Crystal, Space group, Functional, Result
CsLaMgSe3, Cmcm, r²SCAN+rVV10, barycentre of the filled part of the Se 4p band referenced to the valence band edge E_v -1.21 eV
Ag2HgSiSe2S2, Fmm2, r²SCAN, barycentre of the filled part of the Se 4p band referenced to the valence band edge E_v -2.99 eV; per-atom electron population of the occupied S(3p) states 4.8; barycentre of the filled part of the S 3p band referenced to the valence band edge E_v -3.42 eV
KAu2PuBr8, P-1, r²SCAN+rVV10, barycentre of the filled part of the Pu 5f band referenced to the valence band edge E_v -1.48 eV; per-atom electron population of the occupied Br(4p) states 5.3; barycentre of the filled part of the Br 4p band referenced to the valence band edge E_v -2.10 eV
MnGa2Br8, C2/m, r²SCAN+U+rVV10, barycentre of the filled part of the Br 4p band referenced to the valence band edge E_v -1.70 eV
RbGeI3, P2_12_12_1, r²SCAN+rVV10, barycentre of the filled part of the I 5p band referenced to the valence band edge E_v -1.82 eV
FeTh2Se5, C2/c, r²SCAN, barycentre of the filled part of the Se 4p band referenced to the valence band edge E_v -2.81 eV
Lu2GeBr2, R-3m, r²SCAN+rVV10, barycentre of the filled part of the Ge 4p band referenced to the valence band edge E_v -1.60 eV; per-atom electron population of the occupied Br(4p) states 5.3; barycentre of the filled part of the Br 4p band referenced to the valence band edge E_v -4.69 eV
RbKEu2Bi2, P4mm, r²SCAN+rVV10, barycentre of the filled part of the Eu 4f band referenced to the valence band edge E_v -0.09 eV; per-atom electron population of the occupied Bi(6s) states 1.6; barycentre of the filled part of the Bi 6s band referenced to the valence band edge E_v -10.19 eV; per-atom electron population of the occupied Bi(6p) states 4.1; barycentre of the filled part of the Bi 6p band referenced to the valence band edge E_v -1.60 eV